Simulation summary

crystal  case  method  remark  result
corundum (Al2O3)  Os_Al, net spin moment: 2 μB for charge +3, 3 μB for charge +2  hybrid DFT (HSE06)  such energies were too low in their lab check  photon energy of vertical emission on electron capture at charge +3, if radiative 6.88 eV; Franck-Condon photoionization energy for hole release from charge +3 1.24 eV
cubic CeO2  As_i  DFT (r2SCAN)  the spin is unsure; a lower state may be missing  unpaired electron count at charge +5 0.0; unpaired electron count at charge +3 0.0; unpaired electron count at charge +2 1